DFT results

Within PBE+D3, MgZnAl4O8 [No. 216] is found to have a hole effective mass (harmonic mean over directions) of 1.045 m0.
In3V3N8 [No. 6] (+2.4% biaxial strain in the (001) plane) was studied in DFT-LDA (remark: doubtful), where its hole effective mass (harmonic mean over directions) equals 1.517 m0.
Within r²SCAN, a 2D sheet of SnSb2Te4 is found to have an ionisation energy of 4.87 eV.
PbFCl-type ZrOS (+1.5% biaxial strain in the (001) plane) was studied in HSE06@PBE, where its computed minimum direct energy gap equals 2.000 eV.
Within GGA-PBE, KHAs2O6 [P21/c] (+2.4% biaxial strain in the (100) plane) is found to have an E(ε) − E(0) of 3.356 meV per atom and a mean in-plane stress (negative in compression) of 1.711 GPa.
demicheleite-(Cl) (BiSCl) was studied in r2SCAN+D3(BJ), where its longest S bond length in the first coordination shell equals 2.711 Å.
KScCd2F8 [Cm] (+1.5% uniaxial strain along [010]) was studied in GGA-PBE, where its V/N equals 19.5 Å3/atom.
Within PET-MAD-S 1.6 (machine-learned potential), MgZnO2 [P-4m2] (+0.5% biaxial strain in the (001) plane) (remark: without LO-TO splitting) is found to have a highest phonon wavenumber at q = 0 (without LO–TO splitting) of 544 cm⁻¹.